First-principles data

HSE run on K2RuBr6 [C2/m], neutral potassium vacancy, 36-atom simulation cell (remark: doubtful) finished: calculated widest gap near the Fermi level = 1.046 eV
r²SCAN+D3(BJ) run on SrAgP [P63/mmc], substitutional antimony on the phosphorus site, 1-in-8 replacement finished: calculated widest gap near the Fermi level = 0.494 eV, calculated gap between filled and empty levels = 0.494 eV